crystal; space group; system; functional; result
orthorhombic BeCN2; Pnma; (010) surface plane; r2SCAN; specific surface energy 0.1 J/m²
orthorhombic Cu3BiO6; Cmmm; -; r2SCAN; magnetic moment per atom 0.4 μB per atom
Fe5Co3; Im-3m; (211) surface; r2SCAN; specific surface energy 2.9 J/m²
rhombohedral Sn2Ge2Sb5; R-3m; -; r2SCAN+rVV10; formation energy from the elements 0.1 eV/atom
monoclinic TiHf2O5; C2/m; -; r2SCAN+U; "density 7.64 g cm⁻³; ΔE vs. competing phases 108 meV per atom"
Fe3Co2Ga3; R3m; -; r2SCAN; "density 8.48 g cm⁻³; ΔE vs. competing phases 120 meV per atom; E_coh 4.06 eV/atom; D(E_F) 0.52 per eV per atom"
hexagonal HfCa3O5; P63/mmc; -; r2SCAN; magnetic moment per atom 0.0 μB per atom
wurtzite LiBr; -; -; r2SCAN+rVV10; "maximum longitudinal piezoelectric constant e_33 0.32 C/m2; d_33,max 18.5 pC/N; maximum piezoelectric voltage constant g_33 367.1 mV m/N; maximum shear-mode piezoelectric charge coefficient 25.1 pC/N; hydrostatic charge constant (d_h) 0.3 pC/N; largest squared coupling factor of the longitudinal thickness mode 6.6 %"